Calculated properties

Cu2SiSe3 in Cmc21, (100) facet, thickness t = 11.5 Å by HSE06 -> γ_surf 0.14 J m-2
Cu3Ag5 in I4mm, (100) facet, thickness t = 9.9 Å by r2SCAN+SOC (remark: doubtful: it includes the strain energy of another functional's geometry) -> γ_surf 1.14 J m-2
Si2CGe in Fmm2, (110) facet, thickness t = 9.7 Å by PET-OMat-S (machine-learned potential) -> γ_surf 1.02 J m-2
Ta3Te4 in P63/m, (0001) facet, thickness t = 7.1 Å by MACE-MPA-0 (machine-learned potential) -> γ_surf 0.53 J m-2